Simulation summary

compound, case, method, remark, result
Ge–Si bond oxidation by peracetic acid in water (Ge(OH)2F–SiH3 cluster model of SiGe), "3 additional explicit water molecules, 1 M etchant, stepwise oxidation", ωB97M-V/SMD//B3LYP-D4, this method missed its lab check, "Gibbs energy of the first intermediate relative to the separated reactants (adduct, 25 °C) 40.5 kJ/mol; Gibbs energy of the second transition state relative to the separated reactants (Si-O forms and Ge-O breaks, 25 °C) 66.8 kJ/mol; Gibbs energy of the second intermediate relative to the separated reactants (with the bond whole, 25 °C) 59.0 kJ/mol; Gibbs energy of the third transition state relative to the separated reactants (Ge-O forms, Ge-Si breaks, O-O breaks and H transfer, 25 °C) 62.3 kJ/mol"
oxidation of the Ge–Si bond in Ge(OSiH3)2(SiH3)-SiH3 (a cluster model of native-oxide-covered SiGe) by aqueous H2O2, "3 additional explicit water molecules, 1 M etchant, stepwise oxidation", ωB97M-V/SMD//B3LYP-D4, this method missed its lab check, "Gibbs energy of the first intermediate relative to the separated reactants (with the bond whole, 25 °C) 80.0 kJ/mol; Gibbs energy of the second intermediate relative to the separated reactants (with the bond broken and nothing in its place, 25 °C) 55.3 kJ/mol; Gibbs energy of the third transition state relative to the separated reactants (Ge-O forms, O-O breaks and 2 H transfers, 25 °C) 84.9 kJ/mol"
Si–O bond cleavage in Si(OH)F2-OSiH3 (a cluster model of SiO2) by H3PO4 in aqueous solution, "with 3 extra explicit water molecules and 1 M etchant, via an associative route", r2SCAN-D4/SMD//B3LYP-D4, this method missed its lab check, "Gibbs energy of the first intermediate relative to the separated reactants (adduct, 25 °C) 14.6 kJ/mol; Gibbs energy of the product complex relative to the separated reactants (25 °C) 17.8 kJ/mol"
"scission of the boron–oxygen bond of B(OH)2-OSi(OH)3, a cluster model of borosilicate glass, by HF2⁻ accompanied by NH4⁺ in water", "3 additional explicit water molecules, 1 M preassociated etchant, associative pathway", r2SCAN-D4/SMD//B3LYP-D4, this method missed its lab check, "Gibbs energy of the first intermediate relative to the separated reactants (adduct, 25 °C) 4.3 kJ/mol"
"the aqueous cleavage of the Si-C bond of SiF3-CH2F (a cluster model of a low-k film, as made or after a plasma) by F⁻", "3 further explicit waters, etchant at 1 mol/L, associative path", PBE0-D3(BJ)/SMD//B3LYP-D4, this method missed its lab check, "Gibbs energy of the first intermediate relative to the separated reactants (adduct, 25 °C) -28.6 kJ/mol; Gibbs energy of the second transition state relative to the separated reactants (Si-O forms, 25 °C) -5.5 kJ/mol; Gibbs energy of the second intermediate relative to the separated reactants (adduct, 25 °C) -11.7 kJ/mol; Gibbs energy of the third transition state relative to the separated reactants (Si-C breaks and H transfer, 25 °C) 88.5 kJ/mol; Gibbs energy of the product complex relative to the separated reactants (25 °C) -129.2 kJ/mol"
"aqueous Ge(OH)3-OGe(OH)3 + HF2⁻ reaction (Ge–O cleavage, GeO2 cluster model)", "with 3 extra explicit water molecules and 1 M etchant, via an associative route", PBE0-D3(BJ)/SMD//B3LYP-D4, this method missed its lab check, "Gibbs energy of the first intermediate relative to the separated reactants (adduct, 25 °C) 1.4 kJ/mol"
cleavage of the Si–Ge bond by aqueous F⁻ in the SiF3-Ge(GeH3)3 cluster model of SiGe, "with 3 extra explicit water molecules and 1 M etchant, via an associative route", PBE0-D3(BJ)/SMD//B3LYP-D4, this method missed its lab check, "Gibbs energy of the first intermediate relative to the separated reactants (adduct, 25 °C) -13.6 kJ/mol; Gibbs energy of the second transition state relative to the separated reactants (Si-O forms, 25 °C) 9.1 kJ/mol; Gibbs energy of the second intermediate relative to the separated reactants (adduct, 25 °C) -6.4 kJ/mol; Gibbs energy of the third transition state relative to the separated reactants (Si-Ge breaks, 25 °C) 15.4 kJ/mol; Gibbs energy of the third intermediate relative to the separated reactants (with the bond broken and a new group on the center, 25 °C) -2.1 kJ/mol; Gibbs energy of the fourth transition state relative to the separated reactants (H transfer, 25 °C) -1.5 kJ/mol"
aqueous cleavage of the Hf-N bond of Hf(NH2)3-NHHf(NH2)3 (a cluster model of a nitrogen-rich nitride of Hf) by F⁻, "extra explicit waters: 3, etchant: 1 M, path: new group binds to the metal first", ωB97M-V/SMD//B3LYP-D4, "this method missed its lab check; includes the metal's uptake of water; the metal may hold too few waters; forms with a further bridge, which can be much lower, were left out", "Gibbs energy of the first intermediate relative to the separated reactants (with the bond whole and a new group other than water on the metal, 25 °C) -328.4 kJ/mol; Gibbs energy of the second transition state relative to the separated reactants (H transfer, 25 °C) -296.8 kJ/mol; Gibbs energy of the second intermediate relative to the separated reactants (with the bond whole and a new group other than water on the metal, 25 °C) -308.6 kJ/mol; Gibbs energy of the third transition state relative to the separated reactants (Hf-N breaks, 25 °C) -272.4 kJ/mol"
the aqueous cleavage of the B-N bond of B(OH)2-NHBH2 (a cluster model of boron nitride) by water (helped by H3PO4), "3 further explicit waters, etchant at 1 mol/L, associative path", LC-ωPBE-D3(BJ)/SMD//B3LYP-D4, this method missed its lab check, "Gibbs energy of the first intermediate relative to the separated reactants (adduct, 25 °C) 55.1 kJ/mol"